Calculated properties

r2SCAN+rVV10 predicts that a substrate-free HfO₂ film 6 cation layers thick, cut parallel to the (001) plane of the monoclinic P21/c crystal (dopants in the surface cation layer: 1 Zr for Hf in a bare 2×1 cell of 53 Å²) (remark: not checked against measurements) has a solution energy (taking up monoclinic ZrO2 and giving off monoclinic HfO2) of -0.195 eV per Zr and a change in vacuum-level discontinuity on dopant incorporation (surface near the dopants minus remote surface) of -0.07 eV. r2SCAN on r2SCAN+rVV10 geometries predicts that an isolated TiO₂(101) slab of 6 cation layers cleaved from bulk anatase (I41/amd) (dopants in the surface cation layer: 1 Zr for Ti in a bare 2×1 cell of 39 Å²) (remark: not checked against measurements) has a solution energy (taking up monoclinic ZrO2 and giving off rutile TiO2) of 0.505 eV per Zr and a change in vacuum-level discontinuity on dopant incorporation (surface near the dopants minus remote surface) of 0.15 eV.